Computed values

Formula  Space group  Functional  Mean atomic volume [Å3/atom]
Al1 C2 Nb3  P63/mmc  r2SCAN meta-GGA  13.4